First-principles data

amorphous In-Ga oxide (In:Ga = 1:1), O atom (neighbours Ga at 1.85 Å (which has 4 O), In at 2.00 Å (5 O), In at 2.03 Å (5 O); 2.68 Å from the defect) at an O vacancy holding one H (charge +1; as H on metal; the missing O was bonded to 3 In and 1 Ga; nearest metals Ga at 1.9 Å, In at 2.3 Å, In at 2.6 Å, In at 2.7 Å and Ga at 3.6 Å) by HSE06 on r2SCAN geometries (remark: such values missed their lab check; a learned potential made the glass) => NQCC C_Q for ¹⁷O 5.70 MHz, EFG asymmetry parameter η 0.32
amorphous In-Zn mixed oxide with a molar In-to-Zn ratio of 1:5, O atom (bonded to 1 In and 3 Zn; 3.28 Å from the defect) at an O vacancy holding one H (charge -1; as H on metal; the missing O was bonded to 1 In and 3 Zn; nearest metals Zn at 1.7 Å, Zn at 1.9 Å, In at 2.1 Å, Zn at 2.6 Å and Zn at 2.9 Å) by LAK on r2SCAN geometries (remark: such values missed their lab check; a learned potential made the glass; it may ionize in a larger cell; metals trap two of the electrons, and in HSE06 such forms are almost never as stable as charge +1) => NQCC C_Q for ¹⁷O -2.09 MHz
amorphous Ga-Zn mixed oxide with a molar Ga-to-Zn ratio of 2:1, O atom (bonded to 3 Ga and 1 Zn; to 2 Ga and 1 Zn without the defect; 3.85 Å from the defect) at interstitial H (charge -1; as H on metal; nearest metals Ga at 1.5 Å, Zn at 2.4 Å, Ga at 2.5 Å, Ga at 2.9 Å and Ga at 3.3 Å) by HSE06 on r2SCAN geometries (remark: such values missed their lab check; a learned potential made the glass; usually not the lowest form at this charge) => NQCC C_Q for ¹⁷O 3.24 MHz
amorphous phase of In-Ga-Zn-O with 4:1:1 cation stoichiometry, O atom (bonded to 2 In and 1 Zn; to 2 In and 1 Ga without the defect; 1.54 Å from the defect) at an O vacancy (charge +2; the missing O was bonded to 2 In and 1 Zn; nearest metals Zn at 1.9 Å, In at 1.9 Å, In at 2.3 Å, In at 3.1 Å and In at 3.2 Å) by LAK on r2SCAN geometries (remark: such values missed their lab check; a learned potential made the glass; the sign means little, as η is near 1) => NQCC C_Q for ¹⁷O 4.79 MHz
amorphous In-Ga mixed oxide with a molar In-to-Ga ratio of 1:2, O atom (bonded to 2 In and 2 Ga; 2.55 Å from the defect) at an O vacancy (charge +2; the missing O was bonded to 1 In and 2 Ga; nearest metals Ga at 2.1 Å, Ga at 2.4 Å, Ga at 2.8 Å, In at 3.2 Å and Ga at 3.4 Å) by LAK on r2SCAN geometries (remark: such values missed their lab check; a learned potential made the glass; includes a lasting rearrangement of the glass) => NQCC C_Q for ¹⁷O -3.42 MHz
amorphous Ga-Zn mixed oxide with a molar Ga-to-Zn ratio of 1:5, O atom (bonded to 1 Ga and 3 Zn; 3.19 Å from the defect) at an O vacancy (charge 0; the missing O was bonded to 1 Ga and 3 Zn; nearest metals Zn at 1.4 Å, Zn at 1.8 Å, Zn at 1.9 Å, Ga at 3.0 Å and Zn at 3.4 Å) by r2SCAN (remark: such values missed their lab check; a learned potential made the glass; includes a lasting rearrangement of the glass) => NQCC C_Q for ¹⁷O 2.11 MHz, EFG asymmetry parameter η 0.38
amorphous phase of In-Ga-Zn-O with 3:2:1 cation stoichiometry, O atom (bonded to 1 In, 2 Ga and 1 Zn at 1.84 to 2.62 Å), non-defective cell, melt-quench realization 3 by LAK on r2SCAN geometries (remark: such values missed their lab check; a learned potential made the glass; the sign means little, as η is near 1) => NQCC C_Q for ¹⁷O 2.57 MHz
amorphous phase of In-Ga-Zn-O with 1:3:2 cation stoichiometry, O atom (bonded to 1 In, 1 Ga and 1 Zn; 3.02 Å from the defect) at an O vacancy with one H 2.5 Å away (charge -1; as H on metal; the missing O was bonded to 2 In, 1 Ga and 1 Zn; the metals nearest to the vacant site are In at 1.8 Å, In at 1.9 Å, Ga at 2.3 Å, Zn at 2.5 Å and Zn at 3.7 Å) by HSE06 on r2SCAN geometries (remark: such values missed their lab check; a learned potential made the glass; metals trap two of the electrons, and in HSE06 such forms are almost never as stable as charge +1) => NQCC C_Q for ¹⁷O 5.67 MHz
amorphous In-Zn mixed oxide with a molar In-to-Zn ratio of 2:1, O atom (bonded to 3 In and 1 Zn; 3.18 Å from the defect) at two interstitial H from a split H2 (charge 0; as one H on metal and a hydroxyl; the metals nearest to either H are Zn at 1.6 Å, Zn at 2.4 Å, In at 2.5 Å, Zn at 2.6 Å and In at 2.7 Å) by r2SCAN (remark: such values missed their lab check; a learned potential made the glass) => NQCC C_Q for ¹⁷O 2.84 MHz, EFG asymmetry parameter η 0.27
amorphous In-Ga-Zn oxide (In:Ga:Zn = 3:1:1), O atom (bonded to 3 In and 1 Zn; 2.65 Å from the defect) at an O vacancy holding one H (charge +1; as H on metal; the missing O was bonded to 2 In, 1 Ga and 1 Zn; nearest metals Ga at 1.8 Å, Zn at 2.3 Å, In at 2.6 Å, In at 2.9 Å and In at 3.1 Å) by LAK on r2SCAN geometries (remark: such values missed their lab check; a learned potential made the glass) => NQCC C_Q for ¹⁷O 3.09 MHz
amorphous Ga2O3, O atom (bonded to 3 Ga; 2.52 Å from the defect) at an O vacancy holding one H (charge -1; as H on metal; the missing O was bonded to 3 Ga; nearest metals Ga at 1.7 Å, Ga at 1.7 Å, Ga at 2.0 Å, Ga at 3.3 Å and Ga at 3.3 Å) by r2SCAN (remark: such values missed their lab check; a learned potential made the glass; metals trap two of the electrons) => NQCC C_Q for ¹⁷O 4.69 MHz, EFG asymmetry parameter η 0.33
amorphous In-Ga mixed oxide with a molar In-to-Ga ratio of 1:5, O atom (bonded to 3 Ga at 1.83 to 2.02 Å), non-defective cell, melt-quench realization 4 by LAK on r2SCAN geometries (remark: such values missed their lab check; a learned potential made the glass) => NQCC C_Q for ¹⁷O 5.39 MHz
amorphous In-Zn mixed oxide with a molar In-to-Zn ratio of 1:1, O atom (bonded to 2 In and 2 Zn; 3.25 Å from the defect) at interstitial H (charge -1; as a hydroxyl; nearest metals In at 2.6 Å, Zn at 2.6 Å, In at 2.6 Å, In at 2.9 Å and Zn at 2.9 Å) by HSE06 on r2SCAN geometries (remark: such values missed their lab check; a learned potential made the glass; metals trap two of the electrons, and in HSE06 such forms are almost never as stable as charge +1; includes a lasting rearrangement of the glass) => NQCC C_Q for ¹⁷O -2.91 MHz
amorphous Ga-Zn mixed oxide with a molar Ga-to-Zn ratio of 5:1, O atom (bonded to 2 Ga and 1 Zn; 3.07 Å from the defect) at an O vacancy with one H 2.1 Å away (charge -1; as H on metal; the missing O was bonded to 3 Ga; the metals nearest to the vacant site are Ga at 1.5 Å, Ga at 1.7 Å, Ga at 2.5 Å, Ga at 3.5 Å and Zn at 3.5 Å) by LAK on r2SCAN geometries (remark: such values missed their lab check; a learned potential made the glass; metals trap two of the electrons) => NQCC C_Q for ¹⁷O 4.70 MHz
amorphous phase of In-Ga-Zn-O with 2:1:2 cation stoichiometry, O atom (bonded to 1 In, 1 Ga and 2 Zn; 3.36 Å from the defect) at an O vacancy holding one H (charge +1; as H on metal; the missing O was bonded to 2 In and 1 Zn; nearest metals In at 2.1 Å, Zn at 2.5 Å, Zn at 2.6 Å, In at 2.7 Å and Zn at 3.2 Å) by HSE06 on r2SCAN geometries (remark: such values missed their lab check; a learned potential made the glass) => NQCC C_Q for ¹⁷O 2.01 MHz
amorphous phase of In-Ga-Zn-O with 1:1:2 cation stoichiometry, O atom (neighbours Ga at 1.86 Å (which has 4 O), Zn at 2.07 Å (4 O), Zn at 2.19 Å (4 O), In at 2.20 Å (5 O); 2.89 Å from the defect) at an O vacancy (charge 0; the missing O was bonded to 1 In, 1 Ga and 2 Zn; nearest metals Zn at 1.8 Å, In at 1.9 Å, Zn at 1.9 Å, Ga at 2.5 Å and Zn at 3.4 Å) by HSE06 on r2SCAN geometries (remark: such values missed their lab check; a learned potential made the glass) => NQCC C_Q for ¹⁷O -2.74 MHz, EFG asymmetry parameter η 0.57
amorphous In-Ga mixed oxide with a molar In-to-Ga ratio of 2:1, O atom (bonded to 3 In at 2.09 to 2.14 Å), non-defective cell, melt-quench realization 7 by r2SCAN with semicore states (remark: such values missed their lab check; a learned potential made the glass) => NQCC C_Q for ¹⁷O 3.87 MHz
amorphous phase of In-Ga-Zn-O with 1:3:6 cation stoichiometry, O atom (bonded to 1 In, 1 Ga and 1 Zn; 2.87 Å from the defect) at an O vacancy (charge 0; the missing O was bonded to 1 Ga and 3 Zn; nearest metals Ga at 1.6 Å, Zn at 1.7 Å, Zn at 1.8 Å, Zn at 2.7 Å and Zn at 3.0 Å) by r2SCAN (remark: such values missed their lab check; a learned potential made the glass) => NQCC C_Q for ¹⁷O 4.19 MHz, EFG asymmetry parameter η 0.60
amorphous phase of In-Ga-Zn-O with 1:4:1 cation stoichiometry, O atom (bonded to 1 In, 2 Ga and 1 Zn at 1.87 to 2.33 Å), non-defective cell, melt-quench realization 8 by r2SCAN with semicore states (remark: such values missed their lab check; a learned potential made the glass; the sign means little, as η is near 1) => NQCC C_Q for ¹⁷O -3.49 MHz
amorphous phase of In-Ga-Zn-O with 10:1:1 cation stoichiometry, O atom (bonded to 3 In; 3.90 Å from the defect) at interstitial H (charge -1; as a hydroxyl; nearest metals In at 2.5 Å, In at 2.6 Å, In at 2.7 Å, In at 2.7 Å and In at 3.0 Å) by r2SCAN (remark: such values missed their lab check; a learned potential made the glass; it may ionize in a larger cell; metals trap two of the electrons, and in HSE06 such forms are almost never as stable as charge +1; includes a lasting rearrangement of the glass) => NQCC C_Q for ¹⁷O 5.17 MHz, EFG asymmetry parameter η 0.66
amorphous In-Zn mixed oxide with a molar In-to-Zn ratio of 5:1, O atom (bonded to 4 In; 3.42 Å from the defect) at interstitial H (charge -1; as H on metal; nearest metals In at 1.8 Å, In at 2.1 Å, In at 2.8 Å, In at 3.1 Å and In at 3.2 Å) by LAK on r2SCAN geometries (remark: such values missed their lab check; a learned potential made the glass; usually not the lowest form at this charge) => NQCC C_Q for ¹⁷O 1.34 MHz
amorphous In-Ga-Zn oxide (In:Ga:Zn = 2:3:1), O atom (bonded to 1 In and 3 Ga; 3.68 Å from the defect) at interstitial H (charge +1; as a hydroxyl; nearest metals Ga at 2.4 Å, Ga at 2.5 Å, Ga at 2.9 Å, Ga at 2.9 Å and In at 3.4 Å) by HSE06 on r2SCAN geometries (remark: such values missed their lab check; a learned potential made the glass) => NQCC C_Q for ¹⁷O 3.04 MHz
amorphous Ga-Zn oxide (Ga:Zn = 1:1), O atom (bonded to 2 Ga and 1 Zn; 3.48 Å from the defect) at interstitial H (charge -1; as a hydroxyl; nearest metals Ga at 2.3 Å, Zn at 2.4 Å, Zn at 2.6 Å, Zn at 2.7 Å and Zn at 2.9 Å) by LAK on r2SCAN geometries (remark: such values missed their lab check; a learned potential made the glass; metals trap two of the electrons) => NQCC C_Q for ¹⁷O 4.76 MHz
InGaZnO$_4$ quenched into the amorphous state at 270 K ps⁻¹, O atom (bonded to 3 In and 1 Ga; 2.92 Å from the defect) at interstitial H (charge +1; as a hydroxyl; nearest metals Ga at 2.4 Å, Zn at 2.5 Å, Ga at 3.2 Å, Ga at 3.3 Å and In at 3.4 Å) by LAK on r2SCAN geometries (remark: such values missed their lab check; a learned potential made the glass) => NQCC C_Q for ¹⁷O 2.47 MHz
amorphous In$_2$O$_3$, O atom (bonded to 3 In at 2.08 to 2.16 Å), non-defective cell, melt-quench realization 6 by LAK on r2SCAN geometries (remark: such values missed their lab check; a learned potential made the glass) => NQCC C_Q for ¹⁷O 5.95 MHz
amorphous In-Zn mixed oxide with a molar In-to-Zn ratio of 1:2, O atom (bonded to 4 Zn at 1.92 to 2.02 Å), non-defective cell, melt-quench realization 6 by LAK on r2SCAN geometries (remark: such values missed their lab check; a learned potential made the glass) => NQCC C_Q for ¹⁷O -3.69 MHz
amorphous phase of In-Ga-Zn-O with 2:1:3 cation stoichiometry, O atom (bonded to 1 In and 3 Zn; 2.72 Å from the defect) at interstitial H (charge -1; as H on metal; nearest metals Zn at 1.5 Å, Zn at 1.8 Å, Zn at 1.9 Å, Zn at 2.9 Å and Zn at 3.4 Å) by LAK on r2SCAN geometries (remark: such values missed their lab check; a learned potential made the glass; usually not the lowest form at this charge; includes a lasting rearrangement of the glass; the sign means little, as η is near 1) => NQCC C_Q for ¹⁷O 2.04 MHz
amorphous In-Ga-Zn oxide (In:Ga:Zn = 1:2:1), O atom (bonded to 1 In, 2 Ga and 1 Zn; to 1 In and 2 Ga without the defect; 3.66 Å from the defect) at an O vacancy (charge +2; the missing O was bonded to 2 Ga and 2 Zn; nearest metals Ga at 2.1 Å, Zn at 2.2 Å, Zn at 2.5 Å, Ga at 2.6 Å and Ga at 3.4 Å) by HSE06 on r2SCAN geometries (remark: such values missed their lab check; a learned potential made the glass) => NQCC C_Q for ¹⁷O -2.37 MHz
amorphous phase of In-Ga-Zn-O with 5:1:3 cation stoichiometry, O atom (bonded to 1 In and 3 Zn; 3.35 Å from the defect) at interstitial H (charge +1; as a hydroxyl; nearest metals In at 2.5 Å, In at 2.6 Å, Zn at 2.6 Å, In at 2.7 Å and Zn at 2.7 Å) by HSE06 on r2SCAN geometries (remark: such values missed their lab check; a learned potential made the glass) => NQCC C_Q for ¹⁷O 2.96 MHz
amorphous Ga-Zn mixed oxide with a molar Ga-to-Zn ratio of 1:2, O atom (bonded to 4 Zn; 3.27 Å from the defect) at interstitial H (charge +1; as a hydroxyl; nearest metals Zn at 2.4 Å, Zn at 2.4 Å, Zn at 2.4 Å, Ga at 2.6 Å and Zn at 2.8 Å) by LAK on r2SCAN geometries (remark: such values missed their lab check; a learned potential made the glass; includes a lasting rearrangement of the glass) => NQCC C_Q for ¹⁷O -2.02 MHz
amorphous In-Ga mixed oxide with a molar In-to-Ga ratio of 3:1, O atom (bonded to 2 In and 1 Ga; to 3 In and 1 Ga without the defect; 3.33 Å from the defect) at interstitial H (charge -1; as a hydroxyl; nearest metals In at 2.3 Å, In at 2.4 Å, In at 2.7 Å, In at 2.9 Å and In at 2.9 Å) by r2SCAN (remark: such values missed their lab check; a learned potential made the glass; metals trap two of the electrons, and in HSE06 such forms are almost never as stable as charge +1) => NQCC C_Q for ¹⁷O 3.25 MHz, EFG asymmetry parameter η 0.67
amorphous phase of In-Ga-Zn-O with 5:1:6 cation stoichiometry, O atom (bonded to 1 In and 2 Ga; 3.16 Å from the defect) at an O vacancy (charge +2; the missing O was bonded to 2 In and 2 Zn; nearest metals Zn at 2.2 Å, In at 2.2 Å, Zn at 2.6 Å, In at 2.6 Å and Ga at 3.3 Å) by r2SCAN (remark: such values missed their lab check; a learned potential made the glass) => NQCC C_Q for ¹⁷O 5.93 MHz, EFG asymmetry parameter η 0.04